{"formula": "B1 thulium antimonide", "xc": "r²SCAN+rVV10", "enthalpy of formation [eV/atom]": -1.32}
{"formula": "RbTe2O6", "sg": "C2/m", "case": "temperature: 300", "xc": "PBEsol", "relative contribution of four-phonon processes to the scattering of heat-carrying modes at 300 K, from the Boltzmann transport equation with the PBEsol functional [%]": 19.0, "Λ50 (PBEsol phonon BTE, 300 K) [nm]": 1.4}
{"formula": "Li3Ca2N2 (lithium calcium nitride)", "sg": "#166", "xc": "r²SCAN", "enthalpy of formation [eV/atom]": -0.58}
{"formula": "Hg2As3P", "sg": "#4", "case": "temperature: 600, bands: hse06, carriers: holes, doping: 19", "xc": "perturbation theory (r²SCAN)", "clamped-ion permittivity ε∞ used for AMSET transport calculations": 13.9}